First-principles data

r2SCAN run on In₂(HPO₃)₃ (No. 176), absolute temperature 300 K finished: frequency at which the normalised accumulated lattice thermal conductivity for 100 nm crystallites reaches 50% = 41 cm-1, frequency at which the normalised accumulated lattice thermal conductivity for 100 nm crystallites reaches 90% = 97 cm-1
r2SCAN+U run on Ba2Cu2NiF12 (P-1) finished: shortest Cu–F distance = 1.86 Å, shortest Ni–F distance = 1.92 Å, shortest Ba–F distance = 2.67 Å